Formula  Space group  System  Theory  Remark  Result
Sn₃Ge₃N₈  Pm, No. 6  biaxially strained by -2.25% in the (001) plane, cell otherwise fixed  DFT (PBEsol)  doubtful  orientationally averaged effective hole mass (harmonic average) 1.738 m_0; strain energy Es 11.53 meV atom⁻¹
Y₂GeSiO₇  Cm, No. 8  -  mBJ  doubtful  orientationally averaged effective hole mass (harmonic average) 3.836 m_0
Li4PbSe2I2  P4/mmm  -  DFT (PBE)  -  orientationally averaged effective hole mass (harmonic average) 0.952 m_0; G_Hill 11.35 GPa; isotropic Young's modulus in the Voigt–Reuss–Hill (VRH) scheme 29.29 GPa; elastic modulus C11 41.55 GPa; elastic modulus C12 18.02 GPa
TiSiC₂  R3m, No. 160  +0.8% strain applied along the [11-20] axis  GLLB-SC  doubtful  orientationally averaged effective hole mass (harmonic average) 1.444 m_0
GaAlP2  P-4m2  -  DFT (PBE)  -  orientationally averaged effective hole mass (harmonic average) 0.279 m_0
SnSi4C5  R3m  +6.75% shear strain between [1-100] and [0001]  LAK  -  orientationally averaged effective hole mass (harmonic average) 0.629 m_0
LuSc5Ta2O14  C2  +2.4% biaxial strain in the (001) plane  DFT (PBEsol)  -  orientationally averaged effective hole mass (harmonic average) 1.786 m_0; strain energy Es 9.844 meV atom⁻¹; average in-plane stress (σxx + σyy)/2 (tensile > 0) 5.876 GPa
LaLuS₃  C2/m, No. 12  -  DFT (r2SCAN)  -  orientationally averaged effective hole mass (harmonic average) 0.488 m_0